Within r2SCAN+rVV10, Hf(NEtMe)4 adsorbed on bare Si0.5Ge0.5(100), with buckled dimers (p(2×2)) (molecularly adsorbed at 0.41 per nm²) (remark: one random arrangement of the alloy) is found to have a shortest bond from adsorbate Hf to surface Ge of 3.01 Å, a shortest bond from adsorbate N to surface Si of 1.87 Å, a largest change in Hf-N bond length on adsorption of 0.345 Å, a largest change in C-N bond length on adsorption of 0.055 Å and a largest change in C-H bond length on adsorption of -0.014 Å.